Simulation summary

| compound | space group | system | measured | theory | remark | result |
|---|---|---|---|---|---|---|
| (1 1 0) zinc-blende tantalum carbide surface | - | 10.2 Å film | - | DFT (r2SCAN) | - | DOS near EF (about ±0.2 eV) 0.351 states/eV per atom |
| IrCo2Pt3 | #164 | - | - | DFT-PBE | - | DOS near EF (about ±0.4 eV) 1.218 states/eV per atom; degree of spin polarisation around EF -33.87 %; largest local spin magnetic moment μ_spin 1.888 Bohr magnetons |
| Ge4STeSe2 | Pm | Bi substituting for Ge (site 2 of 4), 1 in 16 | - | rVV10 | - | length of lattice vector a 4.631 Å; b-axis lattice constant 3.964 Å; lattice parameter c 11.32 Å; average distance from the dopant site to its nearest neighbor 2.777 Å; volumetric strain based on volume per atom 1.207 % |
| Cd2SSe | P4/mmm | - | - | DFT-PBEsol | - | formation energy from the elements -0.49 eV per atom |
| TaNbRu6 | #12 | neutral ruthenium monovacancy (VRu) (next to 1 Nb, 8 Ru and 3 Ta), 32-atom cell, from the pure elements | - | DFT-PBE | doubtful: it includes the strain energy of another functional's geometry | defect formation enthalpy ΔHf 2.20 eV |
| rhodium ditelluride (RhTe2) | #58 | (1 0 0) slab, 8.1 Å film | - | DFT-PBEsol | - | average nearest-neighbor distance ⟨dNN⟩ 2.549 Å; slab thickness d between the centres of the outermost atoms 7.555 Å; minimum atomic pair distance r_min 2.507 Å |
| CoMoS2Se2 | #8 | - | - | rev-vdW-DF2 | - | length of lattice vector a 12.10 Å; b-axis lattice constant 3.143 Å; lattice parameter c 5.795 Å; crystal density 5.748 g cm⁻³; average nearest-neighbor distance ⟨dNN⟩ 2.337 Å; lattice parameter β (conventional cell) 98.83 ° |
| (11-20) ScInN2 surface | #166 | 4.9 Å film | - | DFT-PBE | - | electron work function 3.96 eV |
| Sc2Sb2SeTe5 | #8 | - | - | DFT-PBEsol | - | volume 27.0 Å³/atom |
| Sc3Al2N5 | Immm | (010) surface, 4.4 Å film | - | DFT-PBEsol | - | specific surface energy 1.19 J m-2 |
| MnVC2 | #187 | neutral vanadium monovacancy (v_{V}), 36-atom cell, from the pure elements | - | r²SCAN+rVV10 | doubtful: it includes the strain energy of another functional's geometry | defect formation enthalpy ΔHf 4.36 eV |
| Mg3SnPb2S3Se3 | Cm | - | - | DFT-PBE | doubtful | electron effective mass 0.29 m₀ |
| TiTaRu4Al2 | R-3m | (11-20) surface, 10.7 Å film | - | DFT-PBEsol | - | electron work function 4.65 eV |
| B4 magnesium oxide | - | - | MgO (rock-salt, Fm-3m): band gap 8.0 eV (approximate value) | HSE06+D3(BJ) | - | computed Eg 5.09 eV |
| (0 1 0) In2GaAl3P3As3 surface | #8 | 6.1 Å film | - | DFT (r2SCAN) | - | average nearest-neighbor distance ⟨dNN⟩ 2.393 Å; slab thickness d between the centres of the outermost atoms 4.498 Å; minimum atomic pair distance r_min 2.313 Å |
| Al2Pd3 | #139 | - | - | DFT (r2SCAN) | - | length of lattice vector a 3.050 Å; lattice parameter c 15.40 Å |
| WRu | P-6m2 | neutral Ru-on-W antisite, 36-atom cell | - | RPBE | - | DOS near EF (about ±0.4 eV) 0.847 states/eV per atom |
| MnHfO3 | #161 | copper at the manganese position (CuMn), 1 in 8 | - | DFT-PBE | - | total spin moment ms of the cell 4 Bohr magnetons; largest local spin magnetic moment μ_spin 4.359 Bohr magnetons |
| TaAsO5 | #129 | neutral oxygen monovacancy (VO) (next to 2 Ta), 28-atom cell, from the pure elements | - | DFT-PBE | - | defect formation enthalpy ΔHf 6.51 eV |
| (11-20) CdHgTe2 surface | #156 | 6.9 Å film | - | LAK | - | EA 3.77 eV |
| lithium gallate (LiGaO2) | #33 | - | band gap 5.6 eV (orthorhombic) | DFT (LDA) | - | computed Eg 3.28 eV |
| (1 1 0) WAl4 surface | #87 | 13.9 Å film | - | WC | doubtful: it includes the strain energy of another functional's geometry | specific surface energy 1.74 J m-2 |
| (1 0 0) GeSi5 surface | #44 | 5.8 Å film, hydrogen-capped | - | DFT-PBE | - | EA 3.18 eV |
| wurtzite ZnSe | P63mc | As substituting for Se, 5.56% As | - | hybrid DFT (HSE06) | doubtful | total spin moment ms of the cell 1 Bohr magnetons |